## IrMo6Pt (P-4m2), (2,2) superlattice
GGA-PBE results
volume: 16 Å3/atom

## Cd4S2SeTe (Pm), (1,1) superlattice
PET-MAD-S 1.6 (machine-learned potential) results
formation energy from the elements: -0.7 eV atom⁻¹

## Co2CrSb2Ti (R3m)
LDA results
density of states N(E) averaged over approximately E_F ± 0.4 eV: 0.566 states/eV per atom
spin polarization near the Fermi level: 93.93 %
maximum site-projected spin moment: 2.172 Bohr magnetons

## carbon, atomically thin sheet, bilayer, parallel stacking, C above a hollow site
rev-vdW-DF2 results
interlayer binding energy E_b of the two sheets: 0.329 J/m²